Relaxed structures from a DFT study of these cases:
- RuO4 adsorbed on Si0.5Ge0.5(100)-(2×1), with one H on each dimer atom
- the reaction Si-H* + RuO4 → Si-(RuO4·H)* on Si0.5Ge0.5(100)-(2×1), with one H on each dimer atom
- the reaction Ge-H* + RuO4 → Ge-(RuO4·H)* on Si0.5Ge0.5(100)-(2×1), with one H on each dimer atom

They can include metastable forms and reference structures, such as a clean host or a free molecule. Learned potentials proposed many of the starting structures, and made any amorphous part.

A slab (Ge28H24O4RuSi28), relaxed in r2SCAN+rVV10 with the first 32 atoms held:
85
Lattice="11.0667 0 0 0 11.0667 0 0 0 27.5" pbc="T T F"
H 3.598 0.842 6.015
H 9.121 0.841 6.006
H 4.704 1.916 6.021
H 10.257 1.954 6.036
H 0.807 3.582 6.037
H 6.372 3.599 6.017
H 1.93 4.685 6.029
H 7.483 4.721 6.046
H 9.133 6.326 6.044
H 3.584 6.371 6
H 4.724 7.488 6.036
H 10.237 7.505 6.044
H 0.831 9.102 6.049
H 6.342 9.119 6.042
H 1.928 10.234 6.017
H 7.467 10.225 6.018
Ge 2.767 0 6.959
Ge 8.3 0 6.959
Si 0 2.767 6.959
Ge 5.533 2.767 6.959
Ge 2.767 5.533 6.959
Si 8.3 5.533 6.959
Si 0 8.3 6.959
Si 5.533 8.3 6.959
Si 1.383 1.383 8.343
Ge 6.917 1.383 8.343
Si 4.15 4.15 8.343
Ge 9.683 4.15 8.343
Si 1.383 6.917 8.343
Si 6.917 6.917 8.343
Ge 4.15 9.683 8.343
Ge 9.683 9.683 8.343
Si 2.723 2.805 9.677
Si 0.05 5.505 9.7
Ge 5.538 5.527 9.717
Ge 2.746 8.297 9.73
Si 8.255 8.303 9.689
Si 5.543 11.047 9.717
Ge 0.003 0.046 9.766
Ge 8.34 2.737 9.793
Ge 4.095 1.368 10.996
Ge 9.66 6.887 10.975
Si 1.37 4.125 11.14
Si 6.929 4.15 11.066
Si 1.398 9.706 11.071
Si 9.734 1.403 11.243
Ge 4.17 6.948 11.178
Ge 6.902 9.673 11.171
Ge 11.043 8.312 12.345
Ge 5.522 2.748 12.366
Si 8.284 5.53 12.356
Si 2.77 11.047 12.403
Si 0.054 2.768 12.619
Ge 2.717 5.561 12.555
Si 5.539 8.293 12.635
Ge 8.34 11.065 12.63
Ge 4.302 4.237 13.828
Si 7.008 6.841 13.836
Si 1.415 1.227 13.88
Ge 6.838 1.452 13.94
Ge 9.632 4.237 13.868
Ge 1.278 6.996 13.921
Si 9.756 9.579 13.879
Si 4.083 9.732 13.863
H 3.401 3.34 14.714
Si 6.094 5.11 15.127
Si 10.529 6.05 15.14
Ge 8.801 7.777 15.115
Si 0.433 10.532 15.094
Si 5.135 0.316 15.158
Ge 7.778 3.333 15.183
Ge 2.238 8.863 15.158
Ge 3.093 1.566 15.626
H 5.683 5.521 16.497
H 10.877 5.66 16.535
H 8.367 8.164 16.535
H 5.592 10.877 16.484
H 11.05 10.935 16.453
H 8.178 2.98 16.621
H 2.63 8.48 16.589
O 2.92 2.914 16.884
O 2.452 0.544 17.06
Ru 2.189 1.92 18.298
O 0.545 2.238 18.428
O 3.287 1.792 19.556

A slab (Ge28H24O4RuSi28), relaxed in r2SCAN+rVV10 with the first 32 atoms held:
85
Lattice="11.0667 0 0 0 11.0667 0 0 0 27.5" pbc="T T F"
H 3.598 0.842 6.015
H 9.121 0.841 6.006
H 4.704 1.916 6.021
H 10.257 1.954 6.036
H 0.807 3.582 6.037
H 6.372 3.599 6.017
H 1.93 4.685 6.029
H 7.483 4.721 6.046
H 9.133 6.326 6.044
H 3.584 6.371 6
H 4.724 7.488 6.036
H 10.237 7.505 6.044
H 0.831 9.102 6.049
H 6.342 9.119 6.042
H 1.928 10.234 6.017
H 7.467 10.225 6.018
Ge 2.767 0 6.959
Ge 8.3 0 6.959
Si 0 2.767 6.959
Ge 5.533 2.767 6.959
Ge 2.767 5.533 6.959
Si 8.3 5.533 6.959
Si 0 8.3 6.959
Si 5.533 8.3 6.959
Si 1.383 1.383 8.343
Ge 6.917 1.383 8.343
Si 4.15 4.15 8.343
Ge 9.683 4.15 8.343
Si 1.383 6.917 8.343
Si 6.917 6.917 8.343
Ge 4.15 9.683 8.343
Ge 9.683 9.683 8.343
Si 5.541 0 9.707
Si 2.729 2.807 9.682
Si 0.063 5.507 9.706
Ge 5.531 5.532 9.721
Ge 2.753 8.271 9.741
Si 8.262 8.3 9.683
Ge 11.062 0.046 9.761
Ge 8.325 2.74 9.79
Ge 4.126 1.4 11.007
Ge 9.677 6.897 10.978
Si 1.395 9.695 11.048
Si 6.917 4.156 11.067
Ge 6.913 9.694 11.13
Si 9.71 1.4 11.231
Si 1.383 4.128 11.154
Ge 4.165 6.915 11.227
Si 8.283 5.533 12.335
Si 2.761 11.053 12.345
Ge 5.544 2.782 12.418
Ge 11.06 8.314 12.362
Si 0.027 2.767 12.583
Si 5.529 8.367 12.584
Ge 8.34 11.045 12.63
Ge 2.751 5.489 12.659
Si 7.053 6.964 13.721
Si 1.424 1.254 13.802
Si 4.069 9.78 13.832
Ge 9.615 4.246 13.854
Ge 1.28 6.98 13.943
Si 9.779 9.591 13.906
Ge 6.831 1.396 13.954
Ge 4.197 4.022 14.029
H 6.165 6.006 14.476
Si 4.972 0.438 15.133
Si 10.511 6.05 15.149
Ge 8.796 7.789 15.135
Ge 2.264 8.869 15.129
Si 0.496 10.572 15.067
Ge 3.189 2.11 15.157
Ge 7.877 3.202 15.217
Si 5.858 4.45 15.736
H 5.323 0.002 16.514
H 10.842 5.644 16.544
H 8.318 8.17 16.538
H 0.15 11.001 16.454
H 2.72 2.436 16.578
H 8.444 2.729 16.566
H 2.672 8.536 16.571
O 5.854 5.833 16.711
O 5.286 3.562 17.074
Ru 5.141 5.018 18.276
O 3.532 5.441 18.457
O 6.302 4.916 19.475

A slab (Ge28H24O4RuSi28), relaxed in r2SCAN+rVV10 with the first 32 atoms held:
85
Lattice="11.0667 0 0 0 11.0667 0 0 0 27.5" pbc="T T F"
H 3.598 0.842 6.015
H 9.121 0.841 6.006
H 4.704 1.916 6.021
H 10.257 1.954 6.036
H 0.807 3.582 6.037
H 6.372 3.599 6.017
H 1.93 4.685 6.029
H 7.483 4.721 6.046
H 9.133 6.326 6.044
H 3.584 6.371 6
H 4.724 7.488 6.036
H 10.237 7.505 6.044
H 0.831 9.102 6.049
H 6.342 9.119 6.042
H 1.928 10.234 6.017
H 7.467 10.225 6.018
Ge 2.767 0 6.959
Ge 8.3 0 6.959
Si 0 2.767 6.959
Ge 5.533 2.767 6.959
Ge 2.767 5.533 6.959
Si 8.3 5.533 6.959
Si 0 8.3 6.959
Si 5.533 8.3 6.959
Si 1.383 1.383 8.343
Ge 6.917 1.383 8.343
Si 4.15 4.15 8.343
Ge 9.683 4.15 8.343
Si 1.383 6.917 8.343
Si 6.917 6.917 8.343
Ge 4.15 9.683 8.343
Ge 9.683 9.683 8.343
Si 5.542 0.001 9.704
Si 2.745 2.804 9.676
Si 0.032 5.52 9.709
Ge 5.53 5.533 9.726
Ge 2.757 8.272 9.738
Si 8.267 8.281 9.689
Ge 11.061 0.046 9.76
Ge 8.332 2.741 9.789
Ge 4.141 1.404 11.025
Ge 9.631 6.866 11.044
Si 1.395 9.693 11.042
Si 1.38 4.133 11.099
Si 6.935 4.168 11.067
Ge 6.908 9.681 11.104
Si 9.712 1.402 11.23
Ge 4.176 6.93 11.229
Si 2.764 11.051 12.344
Ge 5.604 2.788 12.434
Ge 11.051 8.32 12.357
Si 0.062 2.784 12.539
Si 8.232 5.494 12.452
Ge 2.69 5.524 12.606
Si 5.556 8.369 12.59
Ge 8.32 11.031 12.597
Si 1.411 1.25 13.783
Si 6.993 6.958 13.831
Si 4.071 9.776 13.823
Ge 4.029 3.916 13.888
Ge 9.677 4.201 13.87
Ge 1.256 6.992 13.95
Si 9.777 9.614 13.885
Ge 6.837 1.365 13.973
Si 0.48 10.584 15.048
Ge 8.821 7.826 15.121
Ge 2.246 8.893 15.112
Si 4.971 0.42 15.15
Ge 3.17 2.058 15.17
Si 10.5 6.048 15.165
Ge 8.452 2.626 15.275
O 4.93 4.768 15.291
Si 5.631 6.272 15.593
H 4.589 7.323 15.77
H 9.462 1.646 15.91
H 0.156 11.008 16.44
H 8.375 8.21 16.535
H 5.312 11.041 16.529
H 2.734 2.52 16.563
O 7.776 3.581 16.617
H 10.855 5.674 16.562
H 2.632 8.587 16.565
Ru 5.925 3.85 16.898
O 6.353 5.805 16.955
O 5.211 2.866 18.004

A slab (Ge28H24O4RuSi28), relaxed in r2SCAN+rVV10 with the first 32 atoms held:
85
Lattice="11.0667 0 0 0 11.0667 0 0 0 27.5" pbc="T T F"
H 3.598 0.842 6.015
H 9.121 0.841 6.006
H 4.704 1.916 6.021
H 10.257 1.954 6.036
H 0.807 3.582 6.037
H 6.372 3.599 6.017
H 1.93 4.685 6.029
H 7.483 4.721 6.046
H 9.133 6.326 6.044
H 3.584 6.371 6
H 4.724 7.488 6.036
H 10.237 7.505 6.044
H 0.831 9.102 6.049
H 6.342 9.119 6.042
H 1.928 10.234 6.017
H 7.467 10.225 6.018
Ge 2.767 0 6.959
Ge 8.3 0 6.959
Si 0 2.767 6.959
Ge 5.533 2.767 6.959
Ge 2.767 5.533 6.959
Si 8.3 5.533 6.959
Si 0 8.3 6.959
Si 5.533 8.3 6.959
Si 1.383 1.383 8.343
Ge 6.917 1.383 8.343
Si 4.15 4.15 8.343
Ge 9.683 4.15 8.343
Si 1.383 6.917 8.343
Si 6.917 6.917 8.343
Ge 4.15 9.683 8.343
Ge 9.683 9.683 8.343
Si 2.719 2.799 9.668
Si 0.034 5.53 9.69
Ge 5.545 5.522 9.71
Si 8.253 8.319 9.681
Si 5.55 11.042 9.731
Ge 0.028 0.014 9.756
Ge 8.334 2.751 9.795
Ge 2.751 8.274 9.761
Ge 4.103 1.385 10.998
Ge 9.668 6.933 10.98
Si 1.37 4.154 11.093
Si 6.938 4.177 11.089
Si 1.388 9.68 11.117
Si 9.72 1.348 11.19
Ge 4.18 6.89 11.204
Ge 6.922 9.663 11.192
Ge 5.539 2.752 12.37
Si 10.915 2.931 12.444
Si 8.154 5.747 12.355
Ge 11.015 8.313 12.429
Si 2.768 11.06 12.409
Ge 2.777 5.427 12.59
Si 5.531 8.28 12.63
Ge 8.43 11.013 12.655
Ge 9.289 4.176 13.662
Ge 1.368 6.95 13.845
Si 4.117 9.743 13.817
Ge 6.845 1.354 13.868
O 0.681 2.396 13.853
Ge 4.217 3.994 13.987
Si 6.97 6.956 13.959
Si 9.746 9.516 14.035
Si 1.7 1.067 14.23
Si 5.163 0.296 15.132
Ge 7.603 3.266 15.135
Si 6.003 5.109 15.107
Ge 2.377 8.754 15.108
O 10.347 4.645 15.171
Si 0.549 10.359 15.236
Ge 8.804 7.729 15.346
Ge 3.534 2.063 15.373
Si 0.488 5.73 15.633
Ru 0.296 2.996 15.884
O 1.553 4.484 15.941
H 8.022 8.54 16.432
H 8.27 2.981 16.488
H 5.658 5.452 16.518
H 2.826 8.301 16.505
H 5.642 10.868 16.452
H 0.262 10.607 16.675
H 3.288 2.411 16.842
H 0.2 6.463 16.885
O 10.996 2.045 17.163

A slab (Ge28H24O4RuSi28), relaxed in r2SCAN+rVV10 with the first 32 atoms held:
85
Lattice="11.0667 0 0 0 11.0667 0 0 0 27.5" pbc="T T F"
H 3.598 0.842 6.015
H 9.121 0.841 6.006
H 4.704 1.916 6.021
H 10.257 1.954 6.036
H 0.807 3.582 6.037
H 6.372 3.599 6.017
H 1.93 4.685 6.029
H 7.483 4.721 6.046
H 9.133 6.326 6.044
H 3.584 6.371 6
H 4.724 7.488 6.036
H 10.237 7.505 6.044
H 0.831 9.102 6.049
H 6.342 9.119 6.042
H 1.928 10.234 6.017
H 7.467 10.225 6.018
Ge 2.767 0 6.959
Ge 8.3 0 6.959
Si 0 2.767 6.959
Ge 5.533 2.767 6.959
Ge 2.767 5.533 6.959
Si 8.3 5.533 6.959
Si 0 8.3 6.959
Si 5.533 8.3 6.959
Si 1.383 1.383 8.343
Ge 6.917 1.383 8.343
Si 4.15 4.15 8.343
Ge 9.683 4.15 8.343
Si 1.383 6.917 8.343
Si 6.917 6.917 8.343
Ge 4.15 9.683 8.343
Ge 9.683 9.683 8.343
Si 2.726 2.805 9.677
Si 0.054 5.509 9.704
Ge 5.548 5.526 9.719
Ge 2.738 8.283 9.743
Si 8.254 8.308 9.689
Si 5.548 11.048 9.715
Ge 0.006 0.028 9.757
Ge 8.328 2.756 9.787
Ge 4.118 1.383 10.99
Ge 9.664 6.899 10.977
Si 1.371 4.126 11.139
Si 6.949 4.182 11.092
Si 1.376 9.683 11.091
Si 9.722 1.399 11.188
Ge 4.16 6.913 11.185
Ge 6.902 9.67 11.173
Ge 5.537 2.782 12.37
Si 8.303 5.586 12.396
Ge 11.004 8.302 12.407
Si 2.763 11.053 12.363
Ge 8.351 0.027 12.601
Si 0.037 2.735 12.555
Ge 2.753 5.495 12.6
Si 5.508 8.293 12.611
Si 1.468 1.289 13.834
Ge 9.625 4.196 13.831
Si 6.952 6.866 13.845
Si 4.081 9.767 13.83
Ge 6.841 1.442 13.922
Ge 1.318 7.004 13.924
Si 9.755 9.661 13.91
Ge 4.227 4.071 13.961
Si 5.019 0.438 15.093
Si 6.065 5.082 15.122
Ge 2.269 8.893 15.144
Si 0.505 10.604 15.083
Ge 3.285 2.155 15.154
Ge 7.773 3.322 15.175
Si 0.109 5.393 15.171
Ge 8.341 8.253 15.213
O 1.234 4.258 15.727
H 9.189 7.37 16.137
H 7.443 9.113 16.112
H 5.377 0.018 16.478
H 5.725 5.491 16.516
H 0.161 11.015 16.475
H 2.924 2.422 16.623
H 8.198 2.98 16.61
H 2.666 8.536 16.583
O 10.732 5.712 16.768
Ru 0.858 4.461 17.577
O 0.023 3.123 18.136
O 2.122 5.254 18.333

A slab (Ge28H24O4RuSi28), relaxed in r2SCAN+rVV10 with the first 32 atoms held:
85
Lattice="11.0667 0 0 0 11.0667 0 0 0 27.5" pbc="T T F"
H 3.598 0.842 6.015
H 9.121 0.841 6.006
H 4.704 1.916 6.021
H 10.257 1.954 6.036
H 0.807 3.582 6.037
H 6.372 3.599 6.017
H 1.93 4.685 6.029
H 7.483 4.721 6.046
H 9.133 6.326 6.044
H 3.584 6.371 6
H 4.724 7.488 6.036
H 10.237 7.505 6.044
H 0.831 9.102 6.049
H 6.342 9.119 6.042
H 1.928 10.234 6.017
H 7.467 10.225 6.018
Ge 2.767 0 6.959
Ge 8.3 0 6.959
Si 0 2.767 6.959
Ge 5.533 2.767 6.959
Ge 2.767 5.533 6.959
Si 8.3 5.533 6.959
Si 0 8.3 6.959
Si 5.533 8.3 6.959
Si 1.383 1.383 8.343
Ge 6.917 1.383 8.343
Si 4.15 4.15 8.343
Ge 9.683 4.15 8.343
Si 1.383 6.917 8.343
Si 6.917 6.917 8.343
Ge 4.15 9.683 8.343
Ge 9.683 9.683 8.343
Si 2.724 2.809 9.676
Si 0.048 5.513 9.703
Ge 5.533 5.534 9.722
Ge 2.753 8.279 9.742
Si 8.257 8.302 9.689
Si 5.548 11.047 9.711
Ge 11.065 0.044 9.762
Ge 8.337 2.738 9.785
Ge 4.116 1.381 10.986
Ge 9.66 6.901 10.994
Si 1.371 4.137 11.134
Si 6.938 4.163 11.057
Si 1.395 9.699 11.062
Si 9.716 1.396 11.232
Ge 4.163 6.923 11.221
Ge 6.897 9.662 11.163
Ge 5.55 2.764 12.358
Si 8.28 5.534 12.366
Ge 11.058 8.316 12.37
Si 2.77 11.053 12.362
Si 0.043 2.77 12.572
Ge 2.732 5.502 12.62
Si 5.533 8.308 12.644
Ge 8.337 11.043 12.625
Si 1.457 1.297 13.813
Ge 6.83 1.413 13.926
Ge 4.241 4.078 13.928
Ge 9.647 4.236 13.854
Si 6.986 6.847 13.855
Si 9.773 9.601 13.906
Si 4.076 9.769 13.863
Ge 1.293 6.989 13.953
Si 4.994 0.455 15.122
Ge 3.265 2.181 15.131
Si 6.119 5.023 15.108
Ge 8.803 7.777 15.131
Ge 2.227 8.911 15.132
Si 0.48 10.619 15.06
Ge 7.817 3.268 15.155
Si 10.531 6.047 15.15
O 5.291 8.071 15.973
H 5.343 0.067 16.518
H 3.567 5.07 16.503
H 10.867 5.642 16.545
H 0.133 11.035 16.451
H 2.838 2.546 16.565
H 8.209 2.942 16.603
O 3.297 5.998 16.622
H 8.382 8.151 16.558
H 2.597 8.622 16.599
O 5.876 5.466 16.688
Ru 4.809 6.972 17.174
O 4.775 7.184 18.831

A slab (Ge28H24O4RuSi28, net moment 2 μB), relaxed in r2SCAN+rVV10 with the first 32 atoms held:
85
Lattice="11.0667 0 0 0 11.0667 0 0 0 27.5" pbc="T T F"
H 3.598 0.842 6.015
H 9.121 0.841 6.006
H 4.704 1.916 6.021
H 10.257 1.954 6.036
H 0.807 3.582 6.037
H 6.372 3.599 6.017
H 1.93 4.685 6.029
H 7.483 4.721 6.046
H 9.133 6.326 6.044
H 3.584 6.371 6
H 4.724 7.488 6.036
H 10.237 7.505 6.044
H 0.831 9.102 6.049
H 6.342 9.119 6.042
H 1.928 10.234 6.017
H 7.467 10.225 6.018
Ge 2.767 0 6.959
Ge 8.3 0 6.959
Si 0 2.767 6.959
Ge 5.533 2.767 6.959
Ge 2.767 5.533 6.959
Si 8.3 5.533 6.959
Si 0 8.3 6.959
Si 5.533 8.3 6.959
Si 1.383 1.383 8.343
Ge 6.917 1.383 8.343
Si 4.15 4.15 8.343
Ge 9.683 4.15 8.343
Si 1.383 6.917 8.343
Si 6.917 6.917 8.343
Ge 4.15 9.683 8.343
Ge 9.683 9.683 8.343
Si 2.724 2.798 9.678
Si 0.052 5.503 9.705
Ge 5.54 5.531 9.715
Ge 2.767 8.272 9.745
Si 8.254 8.305 9.679
Si 5.545 11.055 9.715
Ge 11.059 0.051 9.756
Ge 8.336 2.741 9.799
Ge 4.117 1.385 11.004
Ge 9.654 6.907 10.978
Si 1.402 9.709 11.034
Si 1.351 4.1 11.141
Si 6.922 4.171 11.075
Si 9.713 1.393 11.247
Ge 4.188 6.905 11.227
Ge 6.936 9.696 11.153
Si 8.328 5.502 12.338
Ge 11.051 8.34 12.32
Si 2.734 0 12.365
Ge 5.547 2.769 12.387
Si 0.013 2.747 12.624
Ge 2.734 5.464 12.579
Si 5.54 8.377 12.596
Ge 8.355 11.056 12.672
Ge 1.26 6.938 13.817
Si 4.07 9.79 13.809
Si 1.431 1.251 13.867
Ge 4.165 4.023 13.936
Ge 9.57 4.218 13.909
Si 9.843 9.607 13.922
Ge 6.82 1.424 13.964
H 6.465 5.934 14.348
Si 6.722 7.506 14.475
Si 4.975 0.443 15.12
Si 10.573 6.008 15.118
Ge 2.311 8.721 15.069
Si 0.556 10.533 15.141
Ge 3.228 2.142 15.159
Ge 8.964 7.806 15.215
Ge 7.734 3.279 15.27
Si 5.807 4.833 15.46
O 5.9 8.165 15.704
O 2.921 7.606 16.383
H 5.354 0.053 16.504
H 10.977 5.636 16.501
H 0.176 10.932 16.526
H 2.82 2.53 16.585
H 8.245 2.861 16.655
O 5.381 5.627 16.726
H 8.752 8.251 16.67
Ru 4.641 7.789 17.1
H 4.347 9.32 17.242
O 4.943 7.611 18.735

A slab (Ge28H24Si28), relaxed in r2SCAN+rVV10 with the first 32 atoms held:
80
Lattice="11.0667 0 0 0 11.0667 0 0 0 27.5" pbc="T T F"
H 3.598 0.842 6.015
H 9.121 0.841 6.006
H 4.704 1.916 6.021
H 10.257 1.954 6.036
H 0.807 3.582 6.037
H 6.372 3.599 6.017
H 1.93 4.685 6.029
H 7.483 4.721 6.046
H 9.133 6.326 6.044
H 3.584 6.371 6
H 4.724 7.488 6.036
H 10.237 7.505 6.044
H 0.831 9.102 6.049
H 6.342 9.119 6.042
H 1.928 10.234 6.017
H 7.467 10.225 6.018
Ge 2.767 0 6.959
Ge 8.3 0 6.959
Si 0 2.767 6.959
Ge 5.533 2.767 6.959
Ge 2.767 5.533 6.959
Si 8.3 5.533 6.959
Si 0 8.3 6.959
Si 5.533 8.3 6.959
Si 1.383 1.383 8.343
Ge 6.917 1.383 8.343
Si 4.15 4.15 8.343
Ge 9.683 4.15 8.343
Si 1.383 6.917 8.343
Si 6.917 6.917 8.343
Ge 4.15 9.683 8.343
Ge 9.683 9.683 8.343
Si 2.722 2.808 9.678
Si 0.051 5.511 9.713
Ge 5.532 5.535 9.719
Ge 2.754 8.277 9.739
Si 8.259 8.299 9.688
Si 5.546 11.052 9.708
Ge 11.063 0.048 9.76
Ge 8.335 2.741 9.785
Ge 4.116 1.382 10.984
Ge 9.655 6.896 11.002
Si 1.395 9.699 11.049
Si 6.916 4.146 11.052
Si 9.719 1.406 11.23
Si 1.376 4.132 11.151
Ge 4.155 6.911 11.221
Ge 6.918 9.683 11.152
Si 2.761 11.058 12.349
Ge 5.535 2.761 12.367
Si 8.266 5.501 12.365
Ge 11.062 8.32 12.361
Ge 8.344 0.003 12.632
Si 0.032 2.773 12.592
Ge 2.753 5.478 12.645
Si 5.515 8.343 12.607
Si 7.072 6.962 13.75
Si 1.47 1.299 13.821
Si 4.073 9.787 13.838
Ge 6.836 1.438 13.936
Ge 9.605 4.231 13.881
Ge 1.294 6.983 13.929
Si 9.814 9.64 13.896
Ge 4.305 4.096 13.967
H 6.245 6.322 15.006
Si 4.995 0.46 15.104
Ge 3.274 2.195 15.122
Si 10.524 6.057 15.132
Ge 8.843 7.829 15.11
Ge 2.267 8.876 15.126
Si 0.531 10.61 15.075
Ge 7.739 3.325 15.201
Si 5.845 4.866 15.685
H 5.342 0.037 16.493
H 10.849 5.677 16.537
H 8.331 8.179 16.513
H 0.169 11.013 16.465
H 2.844 2.52 16.562
H 8.285 2.847 16.562
H 2.674 8.539 16.569

A slab (Ge28H24O4RuSi28), relaxed in r2SCAN+rVV10 with the first 32 atoms held:
85
Lattice="11.0667 0 0 0 11.0667 0 0 0 27.5" pbc="T T F"
H 3.598 0.842 6.015
H 9.121 0.841 6.005
H 4.704 1.916 6.021
H 10.257 1.954 6.036
H 0.807 3.582 6.037
H 6.372 3.599 6.016
H 1.93 4.685 6.029
H 7.483 4.721 6.046
H 9.133 6.326 6.044
H 3.584 6.371 6
H 4.724 7.488 6.036
H 10.237 7.505 6.044
H 0.831 9.102 6.049
H 6.342 9.119 6.042
H 1.928 10.234 6.016
H 7.467 10.225 6.018
Ge 2.767 0 6.959
Ge 8.3 0 6.959
Si 0 2.767 6.959
Ge 5.533 2.767 6.959
Ge 2.767 5.533 6.959
Si 8.3 5.533 6.959
Si 0 8.3 6.959
Si 5.533 8.3 6.959
Si 1.383 1.383 8.343
Ge 6.917 1.383 8.343
Si 4.15 4.15 8.343
Ge 9.683 4.15 8.343
Si 1.383 6.917 8.343
Si 6.917 6.917 8.343
Ge 4.15 9.683 8.343
Ge 9.683 9.683 8.343
Si 2.725 2.808 9.673
Si 0.051 5.512 9.703
Ge 5.533 5.534 9.718
Ge 2.754 8.276 9.744
Si 8.257 8.306 9.687
Si 5.549 11.048 9.716
Ge 11.065 0.041 9.759
Ge 8.332 2.74 9.788
Ge 4.119 1.388 10.985
Ge 9.665 6.903 10.983
Si 1.372 4.13 11.135
Si 6.927 4.161 11.058
Si 1.395 9.699 11.059
Si 9.715 1.391 11.227
Ge 4.166 6.917 11.223
Ge 6.907 9.667 11.172
Si 8.267 5.556 12.346
Ge 5.528 2.782 12.372
Ge 11.046 8.324 12.368
Si 2.766 11.063 12.352
Si 0.042 2.756 12.569
Ge 2.739 5.488 12.62
Si 5.538 8.307 12.643
Ge 8.338 11.06 12.641
Si 1.461 1.289 13.825
Ge 9.616 4.221 13.811
Si 4.084 9.784 13.826
Ge 6.824 1.441 13.934
Si 6.987 6.839 13.853
Ge 1.303 6.99 13.927
Si 9.78 9.609 13.923
Ge 4.223 4.078 13.97
Si 4.99 0.459 15.112
Si 6.064 5.079 15.128
Si 10.519 6.028 15.089
Ge 8.797 7.783 15.131
Ge 2.273 8.893 15.118
Si 0.509 10.596 15.076
Ge 3.253 2.179 15.161
Ge 7.777 3.328 15.157
H 5.345 0.032 16.497
H 5.738 5.49 16.523
H 0.169 11.007 16.47
H 2.82 2.506 16.596
H 8.212 2.981 16.589
O 10.86 5.39 16.59
H 8.39 8.129 16.57
H 2.697 8.566 16.555
O 2.699 5.44 16.679
Ru 1.339 5.857 17.586
H 11.061 4.069 18.232
O 1.089 7.297 18.403
O 0.807 4.413 18.642

A slab (Ge28H24O4RuSi28), relaxed in r2SCAN+rVV10 with the first 32 atoms held:
85
Lattice="11.0667 0 0 0 11.0667 0 0 0 27.5" pbc="T T F"
H 3.598 0.842 6.015
H 9.121 0.841 6.005
H 4.704 1.916 6.021
H 10.257 1.954 6.036
H 0.807 3.582 6.037
H 6.372 3.599 6.016
H 1.93 4.685 6.029
H 7.483 4.721 6.046
H 9.133 6.326 6.044
H 3.584 6.371 6
H 4.724 7.488 6.036
H 10.237 7.505 6.044
H 0.831 9.102 6.049
H 6.342 9.119 6.042
H 1.928 10.234 6.016
H 7.467 10.225 6.018
Ge 2.767 0 6.959
Ge 8.3 0 6.959
Si 0 2.767 6.959
Ge 5.533 2.767 6.959
Ge 2.767 5.533 6.959
Si 8.3 5.533 6.959
Si 0 8.3 6.959
Si 5.533 8.3 6.959
Si 1.383 1.383 8.343
Ge 6.917 1.383 8.343
Si 4.15 4.15 8.343
Ge 9.683 4.15 8.343
Si 1.383 6.917 8.343
Si 6.917 6.917 8.343
Ge 4.15 9.683 8.343
Ge 9.683 9.683 8.343
Si 2.729 2.806 9.672
Si 0.05 5.513 9.704
Ge 5.531 5.534 9.721
Ge 2.752 8.279 9.744
Si 8.258 8.303 9.685
Si 5.551 11.046 9.716
Ge 11.063 0.045 9.759
Ge 8.332 2.74 9.788
Ge 4.119 1.384 10.987
Ge 9.669 6.909 10.985
Si 1.375 4.127 11.13
Si 6.932 4.164 11.059
Si 1.39 9.701 11.057
Si 9.712 1.393 11.23
Ge 4.163 6.919 11.224
Ge 6.909 9.663 11.169
Si 8.271 5.558 12.348
Ge 5.535 2.78 12.371
Ge 11.044 8.334 12.374
Si 2.762 11.058 12.352
Si 0.049 2.756 12.567
Ge 2.727 5.494 12.618
Si 5.538 8.307 12.641
Ge 8.348 11.043 12.641
Si 1.457 1.283 13.827
Ge 9.665 4.26 13.808
Si 4.071 9.771 13.825
Ge 6.814 1.399 13.928
Si 6.992 6.847 13.854
Ge 1.284 6.99 13.928
Si 9.78 9.61 13.943
Ge 4.22 4.074 13.958
Si 4.971 0.443 15.113
Ge 7.783 3.338 15.062
Si 6.049 5.095 15.123
Si 10.524 6.052 15.138
Ge 8.798 7.783 15.143
Ge 2.265 8.878 15.124
Si 0.512 10.595 15.093
Ge 3.252 2.176 15.154
H 5.31 0.002 16.493
H 5.75 5.468 16.536
H 10.871 5.626 16.524
H 0.198 11.012 16.489
O 8.374 0.074 16.556
H 2.825 2.517 16.589
H 8.371 8.132 16.573
H 2.681 8.531 16.562
O 8.503 2.954 16.698
Ru 7.996 1.374 17.57
H 9.813 2.622 18.32
O 6.544 1.612 18.372
O 9.448 1.789 18.67
